First-principles data

compound & system & functional & remark & result \\
\hline
isolated neutral P–Pd atom pair & lowest-energy electronic solution found, vs. two non-interacting atoms & scalar-relativistic CCSD(T) & not checked against measurements & interatomic potential at 0.25 Å 7490.3 eV; interatomic potential at 0.3 Å 4955.5 eV; interatomic potential at 0.35 Å 3452.4 eV; interatomic potential at 0.4 Å 2427.7 eV; interatomic potential at 0.45 Å 1734.8 eV; interatomic potential at 0.5 Å 1271.8 eV \\
isolated neutral B–Kr atom pair & lowest-energy electronic solution found, vs. two non-interacting atoms & scalar-relativistic MP2 & not checked against measurements & interatomic potential at 0.4 Å 788.3 eV; interatomic potential at 0.45 Å 572.3 eV; interatomic potential at 0.5 Å 425.0 eV; interatomic potential at 0.6 Å 250.8 eV; interatomic potential at 0.7 Å 159.3 eV; interatomic potential at 0.8 Å 104.5 eV \\
an isolated pair of neutral N atoms & lowest electronic state found, relative to the separate atoms & scalar-relativistic MP2 & not checked against measurements & interatomic potential at 0.05 Å 10183.2 eV; interatomic potential at 0.07 Å 6526.7 eV; interatomic potential at 0.1 Å 3924.6 eV; interatomic potential at 0.125 Å 2770.7 eV; interatomic potential at 0.15 Å 2036.3 eV; interatomic potential at 0.2 Å 1193.6 eV \\
isolated neutral Pd–Pb atom pair & lowest-energy electronic solution found, vs. two non-interacting atoms & scalar-relativistic r2SCAN & not checked against measurements & interatomic potential at 0.4 Å 8363.7 eV; interatomic potential at 0.45 Å 5844.4 eV; interatomic potential at 0.5 Å 4218.8 eV; interatomic potential at 0.6 Å 2358.1 eV; interatomic potential at 0.7 Å 1365.6 eV; interatomic potential at 0.8 Å 809.6 eV \\
isolated neutral C–Zr atom pair & lowest-energy electronic solution found, vs. two non-interacting atoms & scalar-relativistic r2SCAN & not checked against measurements; r2SCAN's free Zr atom has a configuration that isn't the lowest in CCSD(T) & interatomic potential at 0.7 Å 182.2 eV; interatomic potential at 0.8 Å 107.1 eV; interatomic potential at 0.9 Å 62.06 eV; interatomic potential at 1 Å 35.03 eV; interatomic potential at 1.1 Å 18.50 eV; interatomic potential at 1.2 Å 8.452 eV \\
isolated neutral Ti–Hf atom pair & lowest-energy electronic solution found, vs. two non-interacting atoms & scalar-relativistic CCSD(T) & not checked against measurements; lacks spin-orbit coupling, which matters here & interatomic potential at 1.1 Å 80.85 eV; interatomic potential at 1.2 Å 50.60 eV; interatomic potential at 1.3 Å 30.85 eV; interatomic potential at 1.4 Å 18.25 eV; interatomic potential at 1.5 Å 10.33 eV; interatomic potential at 1.6 Å 5.537 eV \\
isolated neutral Na–Kr atom pair & lowest-energy electronic solution found, vs. two non-interacting atoms & scalar-relativistic ωB97M-V & not checked against measurements & interatomic potential at 1.8 Å 5.014 eV; interatomic potential at 2 Å 2.501 eV; interatomic potential at 2.2 Å 1.284 eV; interatomic potential at 2.4 Å 0.694 eV; interatomic potential at 2.6 Å 0.403 eV; interatomic potential at 2.8 Å 0.252 eV \\
an isolated pair of neutral Cu and Hg atoms & lowest electronic state found, relative to the separate atoms & scalar-relativistic r2SCAN & not checked against measurements & interatomic potential at 2.4 Å -0.572 eV \\
isolated neutral C–O atom pair & lowest-energy electronic solution found, vs. two non-interacting atoms & scalar-relativistic CCSD(T) & not checked against measurements & interatomic potential at 0.25 Å 744.4 eV; interatomic potential at 0.3 Å 507.6 eV; interatomic potential at 0.35 Å 366.3 eV; interatomic potential at 0.4 Å 269.8 eV; interatomic potential at 0.45 Å 194.9 eV; interatomic potential at 0.5 Å 137.5 eV \\
an isolated pair of neutral Ge and Se atoms & lowest electronic state found, relative to the separate atoms & scalar-relativistic LDA & not checked against measurements & interatomic potential at 2 Å -6.096 eV \\
isolated neutral Ni–Sr atom pair & lowest-energy electronic solution found, vs. two non-interacting atoms & scalar-relativistic LDA & not checked against measurements & interatomic potential at 2 Å -2.822 eV \\
isolated neutral Sc–Mo atom pair & lowest-energy electronic solution found, vs. two non-interacting atoms & scalar-relativistic Hartree-Fock & not checked against measurements & interatomic potential at 2 Å 3.480 eV \\
an isolated pair of neutral Na and Ag atoms & lowest electronic state found, relative to the separate atoms & scalar-relativistic r2SCAN & not checked against measurements & interatomic potential at 1.1 Å 57.77 eV; interatomic potential at 1.2 Å 36.67 eV; interatomic potential at 1.3 Å 23.21 eV; interatomic potential at 1.4 Å 14.65 eV; interatomic potential at 1.5 Å 9.173 eV; interatomic potential at 1.6 Å 5.613 eV \\
isolated neutral Cu–Os atom pair & lowest-energy electronic solution found, vs. two non-interacting atoms & scalar-relativistic CCSD(T) & not checked against measurements; lacks spin-orbit coupling, which matters here & interatomic potential at 1 Å 153.2 eV; interatomic potential at 1.1 Å 94.04 eV; interatomic potential at 1.2 Å 58.12 eV; interatomic potential at 1.3 Å 36.13 eV; interatomic potential at 1.4 Å 22.63 eV; interatomic potential at 1.5 Å 14.26 eV \\
isolated neutral Cl–Sb atom pair & lowest-energy electronic solution found, vs. two non-interacting atoms & scalar-relativistic ωB97M-V & not checked against measurements & interatomic potential at 0.25 Å 9076.3 eV; interatomic potential at 0.3 Å 6063.1 eV; interatomic potential at 0.35 Å 4123.8 eV; interatomic potential at 0.4 Å 2894.9 eV; interatomic potential at 0.45 Å 2102.4 eV; interatomic potential at 0.5 Å 1571.7 eV \\
isolated neutral O–Cr atom pair & lowest-energy electronic solution found, vs. two non-interacting atoms & scalar-relativistic Hartree-Fock & not checked against measurements & interatomic potential at 0.4 Å 820.9 eV; interatomic potential at 0.45 Å 595.6 eV; interatomic potential at 0.5 Å 431.3 eV; interatomic potential at 0.6 Å 224.4 eV; interatomic potential at 0.7 Å 120.6 eV; interatomic potential at 0.8 Å 67.62 eV \\
isolated neutral N–Tl atom pair & lowest-energy electronic solution found, vs. two non-interacting atoms & scalar-relativistic MP2 & not checked against measurements; lacks spin-orbit coupling, which matters here & interatomic potential at 1.4 Å 7.277 eV; interatomic potential at 1.5 Å 3.624 eV; interatomic potential at 1.6 Å 1.615 eV; interatomic potential at 1.8 Å -0.042 eV; interatomic potential at 2 Å -0.943 eV \\
isolated neutral Se–Pd atom pair & lowest-energy electronic solution found, vs. two non-interacting atoms & scalar-relativistic LDA & not checked against measurements & interatomic potential at 1.4 Å 21.69 eV; interatomic potential at 1.5 Å 11.67 eV; interatomic potential at 1.6 Å 5.318 eV; interatomic potential at 1.8 Å -1.135 eV; interatomic potential at 2 Å -3.361 eV \\
isolated neutral Ca–I atom pair & lowest-energy electronic solution found, vs. two non-interacting atoms & scalar-relativistic PBE0 & not checked against measurements & interatomic potential at 1.2 Å 88.82 eV; interatomic potential at 1.3 Å 61.98 eV; interatomic potential at 1.4 Å 43.80 eV; interatomic potential at 1.5 Å 30.79 eV; interatomic potential at 1.6 Å 21.41 eV; interatomic potential at 1.8 Å 9.383 eV \\
isolated neutral Si–Ge atom pair & lowest-energy electronic solution found, vs. two non-interacting atoms & scalar-relativistic LDA & not checked against measurements & interatomic potential at 0.2 Å 8511.7 eV; interatomic potential at 0.25 Å 5325.5 eV; interatomic potential at 0.3 Å 3470.1 eV; interatomic potential at 0.35 Å 2337.1 eV; interatomic potential at 0.4 Å 1633.2 eV; interatomic potential at 0.45 Å 1182.4 eV \\
isolated neutral H–Ti atom pair & lowest-energy electronic solution found, vs. two non-interacting atoms & scalar-relativistic CCSD(T) & not checked against measurements & interatomic potential at 0.6 Å 38.55 eV; interatomic potential at 0.7 Å 22.85 eV; interatomic potential at 0.8 Å 13.91 eV; interatomic potential at 0.9 Å 8.418 eV; interatomic potential at 1 Å 4.849 eV; interatomic potential at 1.1 Å 2.458 eV \\
isolated neutral Rb–Os atom pair & lowest-energy electronic solution found, vs. two non-interacting atoms & scalar-relativistic CCSD(T) & not checked against measurements; lacks spin-orbit coupling, which matters here; less sure, as one determinant describes the pair poorly & interatomic potential at 2 Å 2.550 eV \\
isolated neutral S–I atom pair & lowest-energy electronic solution found, vs. two non-interacting atoms & scalar-relativistic MP2 & not checked against measurements & interatomic potential at 0.4 Å 2833.6 eV; interatomic potential at 0.5 Å 1547.3 eV; interatomic potential at 0.6 Å 923.1 eV; interatomic potential at 0.7 Å 555.8 eV; interatomic potential at 0.8 Å 347.4 eV; interatomic potential at 0.9 Å 228.0 eV \\
isolated neutral Sn–Au atom pair & lowest-energy electronic solution found, vs. two non-interacting atoms & scalar-relativistic CCSD(T) & not checked against measurements & interatomic potential at 0.9 Å 514.2 eV; interatomic potential at 1 Å 327.4 eV; interatomic potential at 1.1 Å 211.8 eV; interatomic potential at 1.2 Å 138.2 eV; interatomic potential at 1.3 Å 88.82 eV; interatomic potential at 1.4 Å 56.87 eV \\
isolated neutral Rb–La atom pair & lowest-energy electronic solution found, vs. two non-interacting atoms & scalar-relativistic CCSD(T) & not checked against measurements & interatomic potential at 1.6 Å 33.98 eV; interatomic potential at 1.8 Å 18.01 eV; interatomic potential at 2 Å 9.464 eV; interatomic potential at 2.2 Å 4.778 eV; interatomic potential at 2.4 Å 2.332 eV; interatomic potential at 2.6 Å 1.078 eV \\
isolated neutral Cd–Bi atom pair & lowest-energy electronic solution found, vs. two non-interacting atoms & scalar-relativistic LDA & not checked against measurements & interatomic potential at 0.9 Å 538.4 eV; interatomic potential at 1 Å 343.3 eV; interatomic potential at 1.1 Å 221.0 eV \\
isolated neutral Al–Mo atom pair & lowest-energy electronic solution found, vs. two non-interacting atoms & scalar-relativistic CCSD(T) & not checked against measurements & interatomic potential at 1.3 Å 28.02 eV; interatomic potential at 1.4 Å 18.04 eV; interatomic potential at 1.5 Å 11.57 eV; interatomic potential at 1.6 Å 7.335 eV; interatomic potential at 1.8 Å 2.732 eV; interatomic potential at 2 Å 0.637 eV \\
isolated neutral Si–Rb atom pair & lowest-energy electronic solution found, vs. two non-interacting atoms & scalar-relativistic r2SCAN & not checked against measurements & interatomic potential at 0.5 Å 1071.7 eV; interatomic potential at 0.6 Å 605.4 eV; interatomic potential at 0.7 Å 365.2 eV; interatomic potential at 0.8 Å 237.2 eV; interatomic potential at 0.9 Å 161.6 eV; interatomic potential at 1 Å 112.3 eV \\
isolated neutral Ar–Se atom pair & lowest-energy electronic solution found, vs. two non-interacting atoms & scalar-relativistic Hartree-Fock & not checked against measurements & interatomic potential at 1.1 Å 79.63 eV; interatomic potential at 1.2 Å 52.88 eV; interatomic potential at 1.3 Å 35.16 eV; interatomic potential at 1.4 Å 23.56 eV; interatomic potential at 1.5 Å 15.99 eV; interatomic potential at 1.6 Å 11.07 eV \\
isolated neutral Ru–Lu atom pair & lowest-energy electronic solution found, vs. two non-interacting atoms & scalar-relativistic r2SCAN & not checked against measurements & interatomic potential at 1.4 Å 22.70 eV; interatomic potential at 1.5 Å 11.38 eV; interatomic potential at 1.6 Å 4.597 eV; interatomic potential at 1.8 Å -1.403 eV; interatomic potential at 2 Å -3.512 eV \\
isolated neutral Ti–Zr atom pair & lowest-energy electronic solution found, vs. two non-interacting atoms & scalar-relativistic MP2 & not checked against measurements & interatomic potential at 0.35 Å 4172.8 eV; interatomic potential at 0.4 Å 2871.9 eV; interatomic potential at 0.45 Å 2051.3 eV; interatomic potential at 0.5 Å 1509.7 eV; interatomic potential at 0.6 Å 864.3 eV; interatomic potential at 0.7 Å 516.5 eV \\
isolated neutral Co–Ta atom pair & lowest-energy electronic solution found, vs. two non-interacting atoms & scalar-relativistic MP2 & not checked against measurements; lacks spin-orbit coupling, which matters here; less sure, as one determinant describes the pair poorly; far from CCSD(T), as second order isn't enough & interatomic potential at 1.8 Å -5.105 eV; interatomic potential at 2 Å -4.073 eV \\